DFT results

orthorhombic intermetallic Mg2Ag7Al2 [Imm2, no. 44]
functional: DFT-r2SCAN
ħω_p: 5.66 eV
Fermi velocity v_F (rms): 9.99 ×10⁵ m/s
ρ·λ: 16.4 ×10⁻¹⁶ Ω m²
minimum unscreened plasma frequency: 4.26 eV
ħω_p (max): 6.69 eV
product of resistivity and electron mean free path along the most favourable axis: 12.0 ×10⁻¹⁶ Ω m²